[HISS] a Ge dangling bond (backed by two Si and one Ge) near the interface of SiO2 on relaxed Si0.5Ge0.5(001), 1.4 Å into the Si0.5Ge0.5 from interface 1, total charge +1, reaction: Ge-H + H in a bond of the channel → bare Ge + H2 (remark: one path at one site in one model; the same calculation in HSE06 missed its lab check): E(initial) − E(neutral DB) − E(H2, gas) − E(hole at Si0.5Ge0.5 VBM) = 0.01 eV, energy of the transition state measured from the separated neutral dangling bond, H2 gas molecule and hole at the top of the Si0.5Ge0.5 valence band = 0.94 eV, energy of the final state with respect to the bare neutral dangling bond, a free H2 molecule and a hole at the Si0.5Ge0.5 valence band maximum = 0.00 eV